MoW2Ge2Si4 in No. 42, +1.5% shear, axes [001] and [100]
functional: PBEsol
mean distance to the nearest neighbour: 2.603 Å
shortest distance from Si to its first shell of neighbours: 2.583 Å
longest distance from Si to its first shell of neighbours: 2.688 Å

Zn3Ga2RuLu3 in No. 189, lattice parameters set to Sc3RuGa2Zn3 values
functional: r2SCAN
mean distance to the nearest neighbour: 2.607 Å
mean distance from the Lu site to its 15 nearest neighbours: 3.114 Å

V6Ta4GeSi in No. 164, (0001)-plane biaxial strain: +2%, cell clamped out of plane
functional: r2SCAN
mean distance to the nearest neighbour: 2.631 Å
shortest distance from V to its first shell of neighbours: 2.437 Å
longest distance from V to its first shell of neighbours: 2.608 Å

inverse perovskite SnSr3O, +3% shear, axes [110] and [001]
functional: r2SCAN
mean distance to the nearest neighbour: 2.782 Å
shortest distance from Sn to its first shell of neighbours: 3.605 Å
longest distance from Sn to its first shell of neighbours: 3.682 Å

Pt4Fe2MoCu in No. 123, (001)-plane biaxial strain: +1.5%, cell clamped out of plane
functional: PBEsol
mean distance to the nearest neighbour: 2.672 Å
shortest distance from Mo to its first shell of neighbours: 2.757 Å
longest distance from Mo to its first shell of neighbours: 2.770 Å

Sn3Al2Pd3 in No. 166, lattice parameters set to Pd3In2Sn3 values
functional: PBEsol
mean distance to the nearest neighbour: 2.861 Å
mean distance from the Al site to its 6 nearest neighbours: 2.861 Å

GaAlK2S4 in No. 5, lattice parameters set to Rb2AlGaS4 values
functional: PBEsol
mean distance to the nearest neighbour: 2.501 Å
mean distance from the K site to its 12 nearest neighbours: 3.769 Å

AlNiLa in No. 12, +2.25% shear, axes [010] and [100]
functional: r2SCAN
mean distance to the nearest neighbour: 2.518 Å
shortest distance from Ni to its first shell of neighbours: 2.452 Å
longest distance from Ni to its first shell of neighbours: 2.804 Å

trigonal GST, +4.5% shear, axes [1-100] and [0001]
functional: r2SCAN+rVV10
mean distance to the nearest neighbour: 2.927 Å
shortest distance from Sb to its first shell of neighbours: 2.992 Å
longest distance from Sb to its first shell of neighbours: 3.164 Å

CuRhFe in No. 129, lattice parameters set to FeRhPd values
functional: PBEsol
mean distance to the nearest neighbour: 2.625 Å
mean distance from the Cu site to its 12 nearest neighbours: 2.640 Å

orthorhombic NiGe in Pnma, +2.25% shear strain between [010] and [100]
functional: r2SCAN
mean distance to the nearest neighbour: 2.324 Å
shortest distance from Ge to its first shell of neighbours: 2.324 Å
longest distance from Ge to its first shell of neighbours: 2.487 Å

CuPt5 in No. 189, +1.8% shear, axes [0001] and [1-100]
functional: r2SCAN
mean distance to the nearest neighbour: 2.732 Å
shortest distance from Pt to its first shell of neighbours: 2.731 Å
longest distance from Pt to its first shell of neighbours: 2.811 Å